First-principles data

oxygen vacancy with an added nitrogen atom near the interface of SiO2 deposited on the polar faces of GaN, depth 0.7 Å in a-SiO2 from interface 1 with the Ga face (0001) of GaN
functional: TASK
remark: one site in one model; the same calculation in HSE06 missed its lab check
transition level above valence band of GaN (0/-1): 1.42 eV